Computed values

1. decomposition of surface-bound BF2 to surface-bound BF and fluorine adatom on Ru(0001): optB88-vdW//rev-vdW-DF2 (remark: not checked against measurements) reaction energy (each species adsorbed separately) 0.19 eV
2. bare Mo(110) surface, reaction [C5H14NSi]* + GaMe3 → Me* + [C5H14NSi]GaMe2* (GaMe3 = trimethylgallium) at a full inhibitor layer of (dimethylamino)trimethylsilane (bound by SiMe3(NMe2) → SiC5H14N* + ½ H2; 2.0 per nm²), simulation cell cross-section 1.54 nm²: optB88-vdW//r²SCAN+rVV10 (remark: not checked against measurements) reaction energy (from the separated reactants to the adsorbed products) 0.21 eV